First-principles data

Compound	Symmetry	System	Theory	Remark	Result
Sc3MnAl3Si2	P-62m, no. 189	(10-10) face, 22.8 Å film	DFT-PBEsol	not the ground state	density of states N(E) averaged over approximately EF ± 0.2 eV 0.634 states/eV per atom; spin polarization ratio near the Fermi energy -47.57 %; highest spin magnetic moment among all atomic sites 1.605 μB
KCd2F5	Immm, no. 71	neutral fluorine vacancy defect (3-fold site), 32-atom cell	DFT-r2SCAN	-	average displacement of first-nearest-neighbor atoms away from the defect site 0.065 Å; displacement d_max of the most displaced host atom 0.237 Å
InBi3Te4	I4/mmm, no. 139	(100) face, 12.8 Å film	DFT-HSE06	doubtful: it includes the strain energy of another functional's geometry	γ_surf 0.18 J/m²
Mg2PdAu6	C2/m, no. 12	substitutional cadmium impurity at the magnesium site, 1 in 8	DFT-r2SCAN	-	unit cell dimension a 12.46 Å; cell parameter along the b axis 3.968 Å; c-axis lattice parameter 6.569 Å; ⟨dNN⟩ (dopant site, 12-fold coordination) 2.913 Å; relative change in volume per atom 0.494 %
NbMo4	-	(010) film, about 9 Å thick ({110} on the underlying cubic axes), with Re for the outermost Mo	DFT-HSE06	-	electron work function 4.87 eV
Cu2In2S3Te	C2, no. 5	substitutional lead impurity at the copper site, 1 in 8	DFT (LDA)	-	theoretical largest eigenvalue gap in the neighborhood of the Fermi level 0.289 eV; theoretical gap between the highest occupied and lowest unoccupied levels 0.000 eV
ScHfCoZn	P4mm, no. 99	(110) face, 9.0 Å film	DFT-PBEsol	-	γ_surf 1.65 J/m²
In3Ga2P5	I-4m2	(100) surface, 8.0 Å film	DFT (LDA)	-	ionisation energy 5.33 eV